Calculated properties

Calculations on ErV2Ga4 in I4/mmm with PBEsol+DMFT (remark: 4f levels left out) yield a calculated E_gap of 0.00 eV.

Calculations on the (100) surface of AgPrSb2 in P4/nmm, no. 129 (4.3-Å-thick slab) with MS-PBEl yield a magnetization M of 0.61 μB/atom.

Calculations on the (001) surface of Ag8Pt in I4/mmm, no. 139 (4.0-Å-thick slab) with EAM (force field) yield a surface energy of 1.12 J m-2.

With HISS, we obtain for a B_Ge center (site 2 of 2) in SnGe3O8 in C2, no. 5 (site fraction 1/6) a calculated highest occupied to lowest unoccupied eigenvalue gap of 3.096 eV, a total spin magnetic moment of the cell of 1 μ_B and a largest local magnetic moment (spin contribution) of 0.397 μ_B.

Calculations on the (001) surface of Cr2W in I4/mmm, no. 139 (17.6-Å-thick slab) with DFT-PBEsol yield a magnetization M of 0.33 μB/atom.

Calculations on a Vac_Au^× center (site 2 of 6) in In3AgAu12 in Amm2, no. 38 (supercell of 32 atoms) with DFT-PBEsol yield a DOS near E_F (about ±0.4 eV) of 0.311 states/eV per atom.

With DFT-r2SCAN, we obtain for CuTa4Te4Se4 in I-4m2, no. 119 a lattice parameter a of 7.677 Å and a unit cell dimension c of 10.86 Å.

With MACE-MPA-0 (machine-learned potential), we obtain for the (110) surface of Y4CoPd in C2/c (12.7 Å film) a surface energy of 0.68 J m-2.

With DFT-PBEsol, we obtain for a neutral Pd vacancy in PdAu2Zn2 in R-3m (35-atom cell, from the pure elements) a formation energy of 1.24 eV.

Calculations on a Mn_Pd center in cubic PdSe2 (site fraction 1/8) with MS2 (remark: doubtful: it includes the strain energy of another functional's geometry) yield an energy of substitution of -0.56 eV.

Calculations on a slab cut parallel to the (001) plane of RhTa (thickness ≈ 11 Å, indexed as {0001} in the underlying hexagonal cell, Co substituted for the outermost Rh) with DFT-r2SCAN (remark: doubtful: this method may have relaxed the cell to another structure than the given one) yield a WF of 4.33 eV.

With DFT-HSE06, we obtain for the (101) surface of HfGeO4 in I41/a (4.4 Å film) a surface energy of 1.11 J m-2.

With rMS-RPBEl, we obtain for Al5RhIr4 in P4/mmm, no. 123 a DOS near E_F (about ±0.2 eV) of 0.230 states/eV per atom.

Calculations on the (110) surface of Al5Ni2Co3 in P4/mmm, no. 123 (8.0-Å-thick slab) with DFT-HSE06 yield a calculated E_gap of 0.00 eV.

Calculations on Al2In2PAs3 in P-4m2, no. 115 with DFT-r2SCAN yield an effective mass of electrons of 0.10 m₀.

With DFT-HSE06, we obtain for an O_i^× center in vacancy-ordered double perovskite TiRb2Br6 (supercell of 36 atoms) a calculated max. energy gap near E_F of 2.526 eV and a calculated highest occupied to lowest unoccupied eigenvalue gap of 2.526 eV.

Calculations on the (010) surface of FeSeS in P21/c, no. 14 (11.0-Å-thick slab) with DFT-r2SCAN yield an electron affinity (EA) of 4.78 eV.

With DFT-PBEsol, we obtain for the (010) surface of NaTmS2O8 in P21/m (3.4 Å film) a mean nearest-neighbour distance of 1.627 Å, a distance between the top and bottom atomic planes of the slab of 2.429 Å and a minimum interatomic distance of 1.458 Å.

With DFT-r2SCAN, we obtain for the (110) surface of B2PAs in I-42d, no. 122 (9.8-Å-thick slab) a surface energy of 1.83 J m-2.

Calculations on the (100) surface of AlCuCa in I4/mmm, no. 139 (4.3-Å-thick slab) with DFT-PBEsol yield a DOS near E_F (about ±0.2 eV) of 0.756 states/eV per atom.

Calculations on a neutral Au-on-Pt antisite (next to 1 Au and 11 Pt) in Pt8Au in I4/mmm (27-atom cell, Pt-rich) with AM05 (remark: doubtful: it includes the strain energy of another functional's geometry) yield a formation energy of -0.26 eV.

With SevenNet-0 (machine-learned potential), we obtain for CoFeMnTi in F-43m, no. 216 a lowest zone-center optical phonon frequency (negative if imaginary) of 91.87 cm^-1.

With DFT-HSE06, we obtain for the (010) surface of GeSiN2O in Cc, no. 9 (11.3-Å-thick slab) a calculated direct band gap of 4.014 eV.

Calculations on a Pt_Se^× center (site 2 of 3) in a sheet of Ta2PtSe6 (27-atom supercell, referenced to the pure elements) with PET-OMat-S (machine-learned potential) yield a formation energy of 1.89 eV.

With DFT-PBEsol, we obtain for a C_Ge center in GeS2 in I-42d, no. 122 (site fraction 1/10) an energy of substitution of 2.72 eV.

With DFT-r2SCAN, we obtain for a Vac_S^× center (next to 6 Sn) in PbSnS2 in Pmmm, no. 47 (24-atom supercell, referenced to the pure elements) a formation energy of 2.26 eV.

Calculations on a Ta_Nb center (site 1 of 2) in Nb3Hf2C5 in C2/m, no. 12 (site fraction 1/9) with DFT-HSE06 yield an energy of substitution of -0.22 eV.

With DFT-PBEsol, we obtain for a Sn_Au^× center (next to 1 Ag, 6 In and 1 Sn) in Sn3Au5In6Ag in P1, no. 1 (30-atom supercell, referenced to the pure elements) a formation energy of 1.00 eV.

Calculations on Hg2CdZn2Se2Te3 in Cm, no. 8 with Stillinger-Weber (force field) yield a G_H of 21.04 GPa, an E_Hill of 55.69 GPa, a highest Γ-point phonon frequency of the simulation cell of 291.8 cm^-1, an energy of mixing ΔE_mix (reference states: Cd3Hg2Se2Te3 and Zn3Hg2Se2Te3, both in space group Cm) of 1.715 meV atom⁻¹, a VRH Poisson's ratio of 0.323 and a polycrystalline longitudinal sound velocity of 3.459 km s⁻¹.

With HSEsol, we obtain for the (10-10) surface of Ga3PdPt2Mg3 in P-62m, no. 189 (12.0-Å-thick slab) (remark: doubtful) a DOS near E_F (about ±0.2 eV) of 0.299 states/eV per atom.

Calculations on Mg2Pt5As2 in P4/mmm with DFT-PBEsol yield a V/N of 16.5 Å^3/atom.

With optB86b-vdW, we obtain for a Co_Sn^× center in Co3SnGe2 in P6/mmm, no. 191 (supercell of 36 atoms) a DOS near E_F (about ±0.4 eV) of 0.686 states/eV per atom, a spin polarization P close to the Fermi level of -8.34 %, a total spin magnetic moment of the cell of 4.054 μ_B and a largest local magnetic moment (spin contribution) of 2.149 μ_B.